Simulation summary

Crystal; System; Functional; Remark; Result
alpha-cristobalite SiO2 (101) surface, single silanol coverage 4.9 /nm²; "reaction O-SiH(NMe2)2* + H → O-SiH(NMe2)* + HNMe2 (ligand's removal by a hydrogen atom; following O-H* + SiH(NMe2)3 → O-SiH(NMe2)2* + HNMe2; the grafted Si is bonded to one O of the surface), 1.63 nm² cell"; RPBE//r2SCAN+rVV10; not checked against measurements; "binding energy before reaction (negative if bound) 0.09 eV; ΔE_rxn from the separated reactants to the separated products -0.46 eV"
otherwise H-terminated Si(111); reaction Ge2H6(g) → GeH3* + GeH3* (dissociative adsorption) at two neighbouring top atoms (bare Si and bare Si), 1.15 nm² cell; rev-vdW-DF2//r2SCAN+rVV10; not checked against measurements; "binding energy before reaction (negative if bound) -0.61 eV; product energy referenced to the separated reactants -2.81 eV"